Simulation summary

Compound, System, Method, Remark, Calculated gap of the thin slab with its surface states (before the step) [eV], "Calculated gap of the thin slab with its surface states (after the step, with any gaseous product gone) [eV]"
α-cristobalite SiO2(101) with 4.9 single silanols per nm², "reaction Mg-O-H* + SiH3(NiPr2) → Mg-O-SiH3* + HNiPr2 (next cycle's ligand exchange; following O-H* + MgCp2 → O-Mg(C5H5)* + CpH and then O-Mg(C5H5)* + H2O → O-Mg(OH)* + CpH; the grafted Mg is bonded to two O and one OH of the surface), 1.63 nm² cell", r²SCAN+rVV10, the reference surface relaxed to a lower form; the starting fragment isn't quite the equation's; the surface rearranged as it relaxed, 5.55, 5.53